DFT results

Compound; Symmetry; Method; Static dielectric constant used in AMSET; Effective POP energy [meV]
Na2ZnO2; P21/c; phonons at Γ and the response to a field (r²SCAN); 8.9; 53